Q: What does PET-OMat-S (machine-learned potential) give for GaMn₆Sn (P6̄m2) (remark: not the ground state)?
A: The lowest optical phonon at the zone centre (negative if imaginary) is 110.7 cm⁻¹.

Task: estimate the PBE result for CaMn₂O₆Sr (P4/mmm) (remark: not the ground state).
Answer: density 5.021 g/cm³, mean distance to the nearest neighbour 2.052 Å, lattice constant a 3.808 Å, lattice constant c 7.606 Å and mean distance from the Mn site to its 6 nearest neighbours 1.904 Å

Task: estimate the MACE-MPA-0 (machine-learned potential) result for CO₈Si₃ (C2).
Answer: bulk modulus 33 GPa

Q: What does PBEsol give for CuPt-type In₀.₅Al₀.₅P?
A: The lattice constant a is 4.010 Å, the lattice constant c is 19.66 Å, the density is 3.708 g/cm³, the mean distance to the nearest neighbour is 2.408 Å, the shortest distance from In to its first shell of neighbours is 2.500 Å and the longest distance from In to its first shell of neighbours is 2.546 Å.

Q: What does r2SCAN give for ordered Zr₀.₅Ti₄.₅Ge₃ (Amm2) (under an applied pressure of 9 GPa)?
A: The longest distance from Ge to its first shell of neighbours is 3.024 Å and the change in volume is -5.610 %.

Task: estimate the r2SCAN result for vacancy-ordered double perovskite cesium hexachlorostannate(IV).
Answer: lowest optical phonon at the zone centre (negative if imaginary) 50.62 cm⁻¹

Task: estimate the PBE result for Be₂Li₂SSi (P4mm) (remark: doubtful).
Answer: lowest optical phonon at the zone centre (negative if imaginary) -42.83 cm⁻¹ and mean electronic relative permittivity 9.760

Q: What does PBEsol give for NbRu (P6₃/mmc)?
A: The density is 9.328 g/cm³, the mean distance to the nearest neighbour is 2.597 Å, the lattice constant a is 3.840 Å, the lattice constant c is 5.407 Å and the mean distance from the Ru site to its 8 nearest neighbours is 2.623 Å.

Task: estimate the SCAN result for HfO₈SnZn₄ (P2/m) (keeping the Cd₄HfSnO₈ lattice).
Answer: calculated smallest direct gap 1.702 eV

Task: estimate the optB88-vdW result for Ag₄BClN₂ (P4/mmm).
Answer: volume 16.8 Å³/atom

Task: estimate the PBE+D3(BJ) result for MoS₂Se₂W (R3m).
Answer: lowest optical phonon at the zone centre (negative if imaginary) 30.28 cm⁻¹

Task: estimate the HSE06@PBE result for AsGa₃P₂ (Imm2) (+2.4% [001] uniaxial strain).
Answer: calculated smallest direct gap 1.685 eV